Relaxed structures from a DFT study of Mg on Al's site at the As core of the 90° Shockley partial in AlAs (F-43m)

They can include metastable forms and reference structures, such as a clean host or a free molecule. Learned potentials proposed many of the starting structures, and made any amorphous part.

The defect in the dipole's cell (Al287As288Mg, charge -1), relaxed in r2SCAN:
576
Lattice="19.6482 -19.728 0.0167 22.0094 19.728 -0.0284 0 0 16.0645" pbc="T T T"
As 15.681 -13.563 0.012
As 20.343 -6.99 0.001
Al 29.542 -6.22 0.019
Al 8.614 -6.122 0.012
As 29.61 -3.753 0.016
As 8.519 -3.666 0.012
Al 3.817 -2.865 0.004
Al 1.102 0.415 0.007
Al 7.933 0.401 0.032
As 21.195 2.873 -0.01
Al 23.523 3.711 -0.011
Al 16.69 3.753 -0.006
As 30.665 6.11 0.038
As 16.758 6.195 0.003
As 23.64 6.17 -0.005
Al 19.054 6.998 -0.003
Al 25.973 6.984 0.002
Al 33.007 7.001 0.021
As 12.158 9.417 -0.015
As 19.071 9.45 0.002
As 26.006 9.449 -0.004
Al 14.46 10.212 0.025
Al 21.372 10.279 -0.008
Al 28.336 10.276 0.008
As 21.327 12.738 -0.013
As 28.303 12.743 -0.011
Al 16.722 13.482 -0.006
Al 23.635 13.565 -0.016
As 3.44 -0.419 0.065
Al 30.612 3.616 0.113
As 14.432 12.658 0.071
Al 31.928 -3.013 0.23
Al 13.979 0.612 0.246
As 32.481 -0.611 0.748
Al 11.654 0.603 1.355
As 34.795 -0.6 1.74
Al 12.196 -6.058 1.948
As 12.262 -3.574 1.853
As 28.813 -0.502 1.94
Al 24.371 0.425 1.93
As 10.973 2.929 1.915
As 16.978 -16.844 2.005
Al 19.287 -16.022 2.011
As 19.176 -13.562 2.01
As 26.069 -13.528 1.985
Al 14.458 -12.74 2.015
Al 21.484 -12.743 2.008
As 14.493 -10.256 2.009
As 21.453 -10.282 2.006
As 28.34 -10.281 1.992
Al 23.758 -9.455 2.006
Al 30.655 -9.528 2.005
Al 9.836 -9.393 2.03
Al 16.821 -9.438 2.012
As 30.647 -7.094 2.012
As 16.864 -6.969 2.016
As 23.787 -6.998 2.004
As 9.843 -6.899 2.018
Al 19.199 -6.158 2.01
Al 26.096 -6.195 2.002
As 5.034 -3.672 2.021
As 19.335 -3.696 2.014
As 26.187 -3.735 1.996
Al 28.491 -2.952 2.012
Al 35.152 -3.03 2.012
Al 21.673 -2.862 2
Al 14.705 -2.817 1.981
As 22.022 -0.412 1.982
Al 4.646 0.421 2.049
Al 17.548 0.406 2.028
Al 39.319 0.435 1.96
As 4.234 2.868 1.993
As 17.77 2.866 2.003
As 24.687 2.875 1.988
Mg 34.163 3.56 1.993
Al 20.07 3.702 2.004
Al 27.054 3.677 2.001
Al 6.495 3.752 1.958
Al 13.238 3.791 1.966
As 27.147 6.147 2.006
As 13.299 6.227 2.001
As 20.183 6.161 2.005
As 34.153 6.168 1.997
Al 8.717 7.006 1.952
Al 15.607 6.983 2.01
Al 22.492 6.996 2.004
Al 29.501 6.954 2.047
As 15.616 9.426 2.028
As 29.522 9.445 2.017
As 22.527 9.458 2.003
Al 17.911 10.249 2.011
Al 24.845 10.286 2.003
As 17.87 12.701 2.011
As 24.814 12.751 1.995
Al 20.161 13.543 1.997
Al 27.137 13.592 2
As 20.041 15.998 1.981
Al 22.326 16.848 1.977
As 21.99 19.301 1.978
Al 32.937 -6.307 2.12
Al 7.36 -2.791 2.054
As 15.274 -0.423 2.059
As 7.026 -0.343 2.173
As 31.649 2.727 2.158
As 32.896 -3.872 2.264
Al 31.028 0.399 2.462
As 11.797 -0.389 3.671
Al 11.205 -2.76 3.924
As 38.127 -0.434 3.915
Al 27.691 0.413 3.901
Al 35.76 0.438 3.909
Al 9.87 3.78 3.945
As 20.45 -16.854 4.016
Al 22.749 -16.028 4.02
As 15.679 -13.57 4.009
As 22.633 -13.571 4.016
Al 17.999 -12.746 4.015
Al 24.93 -12.747 4.01
As 17.984 -10.279 4.014
As 24.887 -10.295 4.011
As 10.988 -10.25 4.043
Al 20.303 -9.46 4.014
Al 27.19 -9.501 4.004
Al 13.319 -9.397 4.007
As 27.186 -7.061 4.011
As 20.346 -6.997 4.013
As 13.341 -6.905 3.99
Al 29.502 -6.346 4.02
Al 22.66 -6.167 4.011
Al 15.701 -6.122 4.022
Al 8.688 -6.004 4.03
As 29.491 -3.928 4.004
As 36.285 -3.776 4.04
As 15.805 -3.655 4.032
As 22.786 -3.707 4.007
As 8.716 -3.488 4.034
Al 3.796 -2.875 4.019
Al 18.188 -2.854 4.019
Al 25.102 -2.883 4.002
As 3.446 -0.423 4.011
As 25.392 -0.428 3.975
Al 1.125 0.42 3.991
Al 14.094 0.388 4.033
Al 20.921 0.419 4.024
As 28.174 2.837 4.048
As 14.327 2.861 3.959
As 21.208 2.872 4.008
As 7.57 3.011 3.991
Al 16.624 3.683 4.002
Al 23.536 3.708 4.001
Al 37.797 3.686 3.999
As 16.726 6.142 4.016
As 9.861 6.226 3.955
As 23.653 6.172 4.007
Al 12.159 7.01 4.003
Al 19.028 6.968 4.011
Al 25.985 6.997 4.01
Al 33.009 6.986 3.992
As 12.153 9.448 4.013
As 19.058 9.425 4.014
As 26.029 9.471 4.008
Al 14.467 10.203 4.043
Al 21.36 10.265 4.01
Al 28.362 10.317 4.016
As 21.319 12.724 4.004
As 28.365 12.806 4.003
Al 16.724 13.498 4.026
Al 23.625 13.555 4
As 23.5 16.013 3.987
Al 18.885 16.847 3.98
As 18.581 -0.412 4.076
As 35.509 2.841 4.06
Al 30.586 3.61 4.138
As 30.66 6.103 4.076
As 14.451 12.638 4.086
Al 31.702 -3.047 4.266
Al 8.049 0.611 4.266
As 31.181 -0.633 4.795
Al 10.37 0.601 5.378
As 28.873 -0.627 5.778
As 34.802 -0.501 5.921
Al 39.308 0.423 5.93
As 10.984 2.934 5.931
As 16.992 -16.851 6.027
Al 19.299 -16.027 6.031
As 19.171 -13.566 6.025
As 26.066 -13.528 6.032
Al 14.513 -12.732 6.016
Al 21.482 -12.747 6.025
As 14.493 -10.256 6.011
As 21.447 -10.287 6.024
As 28.341 -10.282 6.014
Al 23.753 -9.463 6.017
Al 30.65 -9.511 6.04
Al 9.831 -9.39 6.042
Al 16.826 -9.445 6.02
As 30.642 -7.073 6.049
As 16.87 -6.981 6.016
As 23.776 -7.008 6.021
As 9.841 -6.899 6.039
Al 19.204 -6.165 6.02
Al 26.085 -6.22 6.021
Al 12.193 -6.059 6.018
As 26.158 -3.768 6.019
As 5.011 -3.703 6.019
As 19.341 -3.706 6.016
As 12.252 -3.571 6.019
Al 28.467 -3.045 6.002
Al 35.124 -2.955 6.033
Al 21.677 -2.87 6.018
Al 7.324 -2.808 6.025
As 22.036 -0.422 6.025
Al 24.351 0.436 6.004
As 4.223 2.873 6.018
As 17.745 2.862 6.016
As 24.664 2.885 6.023
Al 13.27 3.722 5.976
Al 20.06 3.69 6.012
Al 27.012 3.704 6.026
Al 34.31 3.679 6.036
Al 6.494 3.751 6.024
As 13.294 6.175 5.997
As 20.176 6.153 6.018
As 27.136 6.167 6.027
As 34.197 6.154 6.011
Al 8.719 7.001 5.975
Al 15.596 6.966 6.026
Al 22.489 6.985 6.014
As 15.612 9.414 6.048
As 22.523 9.447 6.016
As 29.515 9.462 6.033
Al 17.911 10.234 6.022
Al 24.841 10.274 6.014
As 17.879 12.684 6.022
As 24.804 12.736 6.007
Al 20.162 13.549 6.01
Al 27.125 13.569 6.005
As 20.042 16.01 5.992
Al 22.33 16.854 5.993
As 22.01 19.312 5.97
Al 32.944 -6.308 6.106
Al 14.666 -2.795 6.059
As 6.752 -0.41 6.098
Al 4.478 0.411 6.057
Al 17.379 0.415 6.069
Al 29.487 6.978 6.053
As 32.907 -3.871 6.193
As 14.995 -0.35 6.181
As 31.952 2.835 6.159
Al 32.593 0.456 6.474
As 10.225 -0.406 7.676
Al 10.84 -2.786 7.932
As 25.562 -0.421 7.95
Al 27.946 0.419 7.911
Al 35.956 0.395 7.876
Al 9.889 3.763 7.946
As 20.451 -16.856 8.04
Al 22.745 -16.025 8.041
As 15.682 -13.563 8.033
As 22.638 -13.563 8.034
Al 18.008 -12.741 8.035
Al 24.926 -12.704 8.027
As 10.991 -10.268 8.049
As 17.98 -10.274 8.034
As 24.901 -10.253 8.028
Al 20.302 -9.455 8.033
Al 27.211 -9.461 8.021
Al 13.328 -9.433 8.025
As 13.369 -6.957 8.004
As 20.342 -6.991 8.033
As 27.232 -7.006 8.03
Al 15.719 -6.152 8.027
Al 22.661 -6.164 8.031
Al 8.613 -6.121 8.048
As 29.606 -3.754 8.047
As 36.279 -3.806 8.02
As 8.519 -3.666 8.047
As 15.853 -3.694 8.023
As 22.795 -3.7 8.028
Al 3.818 -2.866 8.037
Al 18.212 -2.873 8.029
Al 25.118 -2.867 8.02
As 18.583 -0.43 8.023
As 38.263 -0.438 7.966
Al 1.105 0.414 8.04
Al 20.899 0.42 8.012
As 35.477 2.827 8.047
As 7.635 2.877 8.004
As 21.192 2.872 8.027
As 28.246 2.859 8.001
As 14.405 3.011 8.011
Al 23.519 3.712 8.028
Al 37.806 3.699 8.008
Al 16.688 3.753 8.026
As 9.858 6.207 7.978
As 16.758 6.195 8.035
As 23.639 6.17 8.029
Al 12.164 6.977 8.006
Al 19.054 6.999 8.028
Al 25.971 6.987 8.034
Al 33 6.966 8.022
As 12.158 9.416 8.018
As 19.071 9.45 8.033
As 26.003 9.451 8.03
Al 21.371 10.28 8.024
Al 28.333 10.276 8.04
As 21.327 12.738 8.02
As 28.303 12.743 8.023
Al 16.723 13.476 8.025
Al 23.635 13.565 8.016
As 23.516 16.023 8.003
Al 18.884 16.828 8.002
Al 29.541 -6.221 8.051
As 3.442 -0.419 8.099
Al 7.934 0.401 8.064
Al 30.649 3.628 8.119
As 30.658 6.113 8.065
Al 14.46 10.211 8.057
As 14.433 12.656 8.103
Al 31.924 -3.023 8.258
Al 13.978 0.612 8.278
As 32.476 -0.616 8.768
Al 11.653 0.604 9.387
As 34.778 -0.624 9.774
As 12.261 -3.578 9.886
As 10.972 2.93 9.948
As 16.987 -16.847 10.037
Al 19.299 -16.019 10.043
As 19.178 -13.561 10.042
As 26.07 -13.527 10.018
Al 14.483 -12.77 10.046
Al 21.489 -12.741 10.041
As 14.478 -10.284 10.041
As 21.454 -10.28 10.038
As 28.341 -10.28 10.025
Al 16.814 -9.454 10.044
Al 23.76 -9.452 10.039
Al 30.656 -9.53 10.038
As 30.646 -7.095 10.044
As 16.858 -6.982 10.048
As 23.792 -6.994 10.037
Al 19.195 -6.165 10.043
Al 26.101 -6.188 10.035
Al 12.195 -6.063 9.98
As 19.333 -3.7 10.047
As 26.2 -3.725 10.029
Al 35.151 -3.053 10.043
Al 21.673 -2.863 10.032
Al 28.507 -2.935 10.046
Al 14.704 -2.82 10.013
As 28.854 -0.476 9.973
As 22.026 -0.413 10.015
Al 24.377 0.426 9.963
Al 39.318 0.429 9.993
As 4.242 2.868 10.025
As 17.766 2.866 10.035
As 24.698 2.876 10.021
Al 34.207 3.582 10.044
Al 20.066 3.703 10.037
Al 27.069 3.678 10.032
Al 6.501 3.753 9.989
Al 13.237 3.791 9.998
As 27.148 6.148 10.038
As 34.151 6.082 10.03
As 13.299 6.227 10.033
As 20.181 6.162 10.038
Al 8.718 7.007 9.985
Al 15.607 6.982 10.043
Al 22.49 6.998 10.037
As 29.52 9.445 10.049
As 22.525 9.459 10.035
Al 17.912 10.247 10.043
Al 24.843 10.288 10.036
As 17.871 12.699 10.043
As 24.813 12.752 10.028
Al 20.16 13.545 10.029
Al 27.135 13.591 10.032
As 20.039 16.003 10.012
Al 22.327 16.847 10.009
As 21.99 19.301 10.01
Al 9.835 -9.403 10.062
As 9.844 -6.908 10.051
As 5.035 -3.672 10.053
Al 7.359 -2.79 10.086
As 15.273 -0.425 10.091
Al 4.65 0.422 10.081
Al 17.546 0.405 10.06
Al 29.498 6.956 10.079
As 15.616 9.426 10.061
Al 32.937 -6.312 10.152
As 7.028 -0.342 10.206
As 31.767 2.781 10.184
As 32.891 -3.877 10.295
Al 31.087 0.41 10.507
As 11.797 -0.389 11.702
As 38.116 -0.428 11.945
Al 27.709 0.415 11.93
Al 35.733 0.413 11.912
As 20.463 -16.854 12.042
Al 22.758 -16.025 12.05
As 22.635 -13.569 12.048
Al 24.932 -12.745 12.042
As 17.982 -10.282 12.048
As 24.889 -10.293 12.043
Al 20.303 -9.461 12.046
Al 27.192 -9.498 12.036
Al 13.32 -9.407 12.044
As 27.189 -7.058 12.043
As 20.346 -6.998 12.045
As 13.34 -6.914 12.021
Al 22.661 -6.166 12.043
As 29.496 -3.923 12.037
As 22.79 -3.706 12.038
Al 25.108 -2.881 12.034
Al 11.204 -2.761 11.955
As 3.449 -0.424 12.042
As 25.406 -0.425 12.005
Al 1.129 0.419 12.022
As 14.326 2.861 11.992
As 21.207 2.872 12.038
As 35.458 2.854 12.017
As 7.571 3.012 12.025
Al 16.622 3.683 12.035
Al 23.535 3.708 12.028
Al 37.804 3.691 12.012
Al 9.871 3.78 11.978
As 16.725 6.142 12.049
As 9.862 6.226 11.987
As 23.653 6.173 12.038
Al 12.159 7.01 12.036
Al 19.028 6.968 12.044
Al 25.985 6.999 12.043
As 12.153 9.447 12.045
As 19.057 9.425 12.047
As 26.027 9.472 12.039
Al 21.359 10.265 12.043
Al 28.36 10.316 12.049
As 21.319 12.724 12.035
As 28.364 12.805 12.034
Al 23.625 13.555 12.033
As 23.501 16.013 12.019
Al 18.881 16.848 12.011
As 15.68 -13.572 12.052
Al 18.007 -12.747 12.05
As 10.994 -10.278 12.063
Al 29.504 -6.343 12.052
Al 15.699 -6.127 12.054
Al 8.686 -6.003 12.059
As 36.287 -3.784 12.072
As 15.804 -3.659 12.063
As 8.716 -3.488 12.064
Al 3.796 -2.875 12.051
Al 18.187 -2.856 12.05
As 18.58 -0.414 12.107
Al 14.093 0.388 12.065
Al 20.92 0.418 12.054
As 28.218 2.838 12.064
As 30.655 6.106 12.113
Al 33.003 6.954 12.056
Al 14.467 10.202 12.075
As 14.45 12.637 12.119
Al 16.725 13.491 12.059
Al 30.638 3.622 12.193
Al 31.707 -3.044 12.301
Al 8.049 0.612 12.299
As 31.198 -0.625 12.834
Al 10.37 0.6 13.41
As 28.884 -0.621 13.81
As 34.799 -0.507 13.939
As 16.998 -16.853 14.035
Al 19.303 -16.026 14.046
As 14.494 -10.256 14.048
As 28.341 -10.282 14.046
Al 23.754 -9.462 14.049
As 16.871 -6.981 14.049
Al 12.193 -6.059 14.048
As 19.341 -3.706 14.047
As 12.252 -3.571 14.049
Al 28.472 -3.041 14.036
Al 21.678 -2.869 14.048
Al 24.352 0.437 14.029
Al 39.309 0.42 13.961
As 10.984 2.933 13.964
As 17.746 2.862 14.047
As 24.669 2.885 14.043
Al 13.27 3.722 14.009
Al 20.06 3.691 14.043
Al 27.021 3.702 14.041
As 13.294 6.175 14.03
Al 8.719 7.001 14.007
Al 22.489 6.986 14.046
As 22.523 9.448 14.048
Al 24.841 10.273 14.048
As 24.804 12.736 14.039
Al 20.162 13.548 14.041
Al 27.125 13.569 14.037
As 20.042 16.008 14.02
Al 22.33 16.854 14.024
As 22.012 19.311 13.997
As 19.172 -13.566 14.061
As 26.066 -13.527 14.065
Al 14.514 -12.732 14.067
Al 21.483 -12.747 14.058
As 21.448 -10.286 14.056
Al 30.65 -9.51 14.072
Al 9.831 -9.39 14.064
Al 16.827 -9.445 14.056
As 30.642 -7.073 14.081
As 23.778 -7.007 14.053
As 9.841 -6.899 14.061
Al 32.943 -6.308 14.14
Al 19.204 -6.165 14.052
Al 26.088 -6.217 14.053
As 26.162 -3.765 14.051
As 5.011 -3.703 14.051
Al 35.124 -2.959 14.06
Al 7.324 -2.808 14.056
Al 14.665 -2.795 14.089
As 6.751 -0.41 14.129
As 22.037 -0.422 14.053
Al 4.478 0.411 14.089
Al 17.379 0.415 14.099
As 4.223 2.873 14.052
Al 34.316 3.68 14.079
Al 6.494 3.751 14.058
As 20.176 6.153 14.05
As 27.138 6.166 14.056
As 34.199 6.155 14.064
Al 15.596 6.966 14.058
Al 29.488 6.977 14.103
As 15.612 9.414 14.081
As 29.515 9.461 14.063
Al 17.911 10.233 14.056
As 17.879 12.683 14.057
As 32.906 -3.871 14.228
As 14.994 -0.349 14.212
As 31.957 2.839 14.218
Al 32.601 0.458 14.528
As 10.225 -0.406 15.709
Al 27.934 0.418 15.944
Al 35.98 0.399 15.876
As 13.371 -6.948 16.034
Al 10.84 -2.785 15.964
As 25.552 -0.423 15.979
As 38.277 -0.45 15.996
Al 20.9 0.421 16.041
As 35.545 2.794 15.995
As 7.633 2.876 16.038
As 28.216 2.858 16.023
As 14.407 3.011 16.043
Al 37.81 3.692 16.016
Al 9.887 3.763 15.979
As 9.858 6.207 16.01
Al 12.164 6.977 16.039
As 23.515 16.023 16.035
Al 18.889 16.822 16.033
As 20.441 -16.856 16.067
Al 22.737 -16.027 16.071
As 22.636 -13.564 16.067
Al 18.001 -12.74 16.071
Al 24.925 -12.704 16.059
As 17.982 -10.272 16.068
As 24.9 -10.254 16.06
As 10.985 -10.238 16.069
Al 20.303 -9.454 16.065
Al 27.211 -9.461 16.053
Al 13.328 -9.422 16.061
As 27.232 -7.006 16.063
Al 22.661 -6.165 16.062
Al 15.721 -6.147 16.059
As 36.278 -3.801 16.053
As 15.854 -3.69 16.054
As 22.792 -3.7 16.059
Al 18.213 -2.871 16.06
Al 25.114 -2.869 16.051
As 18.583 -0.429 16.053
